{"formula": "Mo2C", "sg": "Pnnm", "case": "(101) surface, ending in Mo over C", "xc": "DFT-r2SCAN", "outward relaxation of surface Mo atoms relative to the slab center [Å]": -0.33}
{"formula": "YGaF6 (yttrium gallium fluoride)", "sg": "C2/m", "xc": "r²SCAN+rVV10", "electron affinity EEA of the free-standing monolayer [eV]": 2.56, "vertical distance between the top and bottom atoms of a layer [Å]": 2.52, "interlayer spacing in the crystal [Å]": 3.88, "shortest interlayer contact distance d_min [Å]": 2.67}